Calculated properties

When an H atom (of a hydroxyl; nearest O at 0.978 and 2.03 Å; its O has Zn at 2.03 Å (which has 4 O), Ga at 2.08 Å (5 O), In at 2.51 Å (5 O)) at interstitial H (charge -1; as a hydroxyl; nearest metals Zn at 2.4 Å, Ga at 2.5 Å, Zn at 2.6 Å, In at 2.8 Å and In at 3.0 Å) in amorphous indium gallium zinc oxide with an atomic ratio of In:Ga:Zn = 5:1:6 is calculated with HSE06 on r²SCAN geometries (remark: such values missed their lab check, which had only other elements; a learned potential made the glass; it may ionize in a larger cell; metals trap two of the electrons, and in HSE06 such forms are almost never as stable as charge +1), the nuclear quadrupole coupling constant C_Q of ²H is 0.261 MHz and the electric field gradient asymmetry parameter is 0.03. When an H atom (neighbours In at 2.00 Å (which has 5 O), In at 2.03 Å (4 O); nearest O at 2.47 and 2.49 Å) at interstitial H (charge -1; as H on metal; nearest metals In at 2.0 Å, In at 2.0 Å, In at 2.6 Å, In at 2.8 Å and In at 3.4 Å) in amorphous In$_2$O$_3$ (a-In$_2$O$_3$) is calculated with HSE06 on r²SCAN geometries (remark: such values missed their lab check, which had only other elements; a learned potential made the glass; usually not the lowest form at this charge), the nuclear quadrupole coupling constant C_Q of ²H is 0.045 MHz and the electric field gradient asymmetry parameter is 0.14.